Computed values

NaCO2 in P21/c / DFT (PBEsol) / shortest Na–neighbor distance in the first coordination shell 2.328 Å / longest Na bond length in the first coordination shell 2.526 Å